DFT results

Within r2SCAN+D3(BJ), Sr2SI2 in R-3m is found to have an electron effective mass of 0.80 m_e.

Within r2SCAN, SnMg2GeAsP3 in P1 (remark: doubtful) is found to have an electron effective mass of 0.36 m_e.

Pb6S2TeSe3 in Amm2 was studied in TASK, where its electron effective mass equals 0.24 m_e.

Within r2SCAN, Ru4GeSi3 in R3 (remark: doubtful: the gap is so narrow that the bands may be inverted) is found to have an electron effective mass of 1.15 m_e.

MgCa2TeS2 in C2/c was studied in HSE06 (remark: doubtful), where its electron effective mass equals 0.41 m_e.

Sn2BiNaO6 in R3 was studied in r2SCAN+D3(BJ)-ATM, where its electron effective mass equals 0.74 m_e.

Within r2SCAN, OsKF6 in R-3m is found to have an electron effective mass of 5.28 m_e.

K2PI5 in I4mm was studied in HSE06, where its electron effective mass equals 0.48 m_e.

Within HSE06, AlIn3SbAs3 in R3m is found to have an electron effective mass of 0.04 m_e.

Within LDA, Pb2SrTe3 in P-3m1 is found to have an electron effective mass of 0.16 m_e.

Within PBEsol+D3, CdAg2SiSe2Te2 in C2 is found to have an electron effective mass of 0.06 m_e.

Hg2CdMgTe4 in Cm was studied in r2SCAN, where its electron effective mass equals 0.04 m_e.

Zn2Cu4Si2Se5S3 in P1 was studied in PBEsol, where its electron effective mass equals 0.14 m_e.

Within PBEsol+D3(BJ), CsHBrI in Pm is found to have an electron effective mass of 0.34 m_e.

Within BEEF-vdW, ordered MgSe0.75Te0.25 in R3m is found to have an electron effective mass of 0.20 m_e.

Within PBEsol+D3(BJ), Sr2BaLi3P3 in R32 is found to have an electron effective mass of 0.16 m_e.

AlNbO4 in F-43m was studied in BLYP, where its electron effective mass equals 2.52 m_e.

InGaAlP2As in Cm was studied in PBEsol, where its electron effective mass equals 0.10 m_e.

Within PBEsol, LiLa2AuO2Se2 in P-4m2 is found to have an electron effective mass of 0.25 m_e.

MgLiCsO2 in C2/m was studied in r2SCAN, where its electron effective mass equals 0.44 m_e.

TiSrBaSeS3 in P21 was studied in PBEsol, where its electron effective mass equals 1.07 m_e.

AlPS2Se2 in C2 was studied in r2SCAN+D3(BJ), where its electron effective mass equals 0.67 m_e.

Within HSE06, Ra2NaO6Cl in Fm-3m is found to have an electron effective mass of 0.47 m_e.

Within PBEsol+D3, BSiPN4 in R3 is found to have an electron effective mass of 1.50 m_e.

Within TPSS, AlMgPSe in R3m is found to have an electron effective mass of 0.38 m_e.

Within SOGGA, ZnAgKSeS in P-1 is found to have an electron effective mass of 0.29 m_e.

SrCdS2O8 in R-3 was studied in r2SCAN-L, where its electron effective mass equals 0.60 m_e.

Within rMS-RPBEl, ordered Ga0.2Al0.8N in I-4 (remark: doubtful) is found to have an electron effective mass of 0.37 m_e.

Within PBEsol, PbSnLi2Br6 in Pm is found to have an electron effective mass of 0.52 m_e.

Within WC, SnCa2Se3 in P-3m1 is found to have an electron effective mass of 0.22 m_e.

Within PBEsol, Sc2SiGeO7 in Cm is found to have an electron effective mass of 2.21 m_e.

Within r2SCAN+D4, ordered CaBr3.5Cl0.5 in P1 (remark: doubtful) is found to have an electron effective mass of 0.96 m_e.